DFT results

| compound | symmetry | system | functional | result |
|---|---|---|---|---|
| monoclinic hafnia | P21/c | Rh-on-Hf substitution, charge +1, spin 1, about C1 symmetry, nucleus: O with 1 Rh at 1.90 Å and 2 Hf at 2.12 Å, 1.9 Å from the atom with the most spin | DD-PBE0 on HSE06 geometries | ¹⁷O Fermi contact term -6.39 MHz; anisotropic ¹⁷O hyperfine coupling constant b (A∥ = a + 2b) -10.5 MHz; ¹⁷O nuclear quadrupole coupling e²Qq/h -6.66 MHz; spin density integrated over the atom's Voronoi cell 0.102 electrons |
| theta-Al2O3 | C2/m | Ga on Al's site next to a vacancy of O, charge -1, spin 1/2, on the Al site with 4 O at a mean 1.77 Å and the O site with 3 Al at a mean 1.79 Å, about C1 symmetry, nucleus: O with 3 Al at 1.75 to 1.86 Å, 3.37 Å from the atom with the most spin | hybrid DFT (HSE06) | ¹⁷O Fermi contact term -34.9 MHz; anisotropic ¹⁷O hyperfine coupling constant b (A∥ = a + 2b) -2.35 MHz; ¹⁷O nuclear quadrupole coupling e²Qq/h 4.10 MHz; EFG asymmetry parameter η 0.05; spin density integrated over the atom's Voronoi cell 0.023 electrons; atomic s spin population ρs (PAW sphere) 0.004 electrons |